crystal	space group	case	method	remark	result
gaseous SnMe4	-	name: tetramethyltin	binary-encounter-Bethe (BEB) theory on G0W0 levels//ωB97X-D3(BJ)	not checked against measurements	total electron impact ionisation cross-section at 12 eV 0.858 Å²; total electron impact ionisation cross-section at 15 eV 2.68 Å²; total electron impact ionisation cross-section at 20 eV 7.06 Å²; total electron impact ionisation cross-section at 30 eV 12.9 Å²; total electron impact ionisation cross-section at 50 eV 17.0 Å²; total electron impact ionisation cross-section at 70 eV 17.5 Å²
gas-phase dissociative electron attachment e⁻ + P(SiMe3)Cl2 → P(SiMe3)Cl + Cl⁻	-	-	CCSD(T)//ωB97X-D3(BJ)	not checked against measurements	minimum energy thermochemically required for the reaction at 0 K -0.19 eV
zinc-blende gallium monoarsenide	F-43m	Sn_Ga–C_As center, charge 0, atom: C with 3 Ga at 2.06 Å and 1 Sn at 2.21 Å, part of the defect	r2SCAN meta-GGA	-	net Bader charge on C in the ground state -1.25 e
gaseous Sn(CH3C(O)O)Cl3	-	-	ωB97X-D3(BJ)	-	electric dipole magnitude 4.32 D
the aqueous oxidation of the Ga-As bond of GaCl2(H2O)-AsH2 (a cluster model of GaAs) by Br2	-	3 further explicit waters, etchant at 1 mol/L, multistep oxidation	r²SCAN-D4/SMD//B3LYP-D4	this method missed its lab check; includes the metal's uptake of water; the metal may hold too few waters	Gibbs energy of the intermediate relative to the separated reactants (with the bond whole and no new group other than water on the metal after the oxidant has split, 25 °C) -160.6 kJ/mol
V-doped SiGe (F-43m, 3.7×10²⁰ cm⁻³, 1.56% of Si sites substituted)	-	ordered alloy, periodic array of neutral dopants, at the undoped r2SCAN lattice	r2SCAN meta-GGA	not checked against measurements	SOC-induced change in E_VBM − EF (undoped host, rigid-band approximation, same hole concentration) 0.053 eV
entrance-channel complex for gas-phase formation of Mo(SiCl2I)I3 from MoI4 and SiCl2 by insertion	-	triplet	ωB97X-D3(BJ)	-	entropy relative to the separated reactants at 298 K and 1 bar -172.4 J/(mol K); additional inter-reactant Mo–Cl bond distance 2.57 Å; bond order (Mayer) of the additional Mo···Cl bonding interaction between the reactants 0.49; q_Hirshfeld (first reactant fragment) -0.04 e; summed atomic spin populations Σρ_spin of the reactant 1 fragment 1.94
nitrided SiO2 on Si(001)	-	Si atom (bonded to 2 N at 1.71 to 1.72 Å and 2 Si at 2.32 to 2.37 Å; bonded to the added N; 1.3 Å into the Si from the interface) at a regular Si-Si bond with added N (charge -1; 1.0 Å into the Si from the interface) in a stack	PBEsol ΔSCF on HSE06 geometries	atoms' shifts narrowly missed their lab check; one small model of the interface; the frozen core made Si's shifts 12% too large in test molecules	Si 2p core-level shift relative to the same atom in the defect-free structure -0.52 eV; initial-state contribution to the Si 2p core-level shift relative to the same atom without the defect -0.85 eV; final-state term of ΔEB(Si 2p) relative to the same atom in the defect-free model 0.33 eV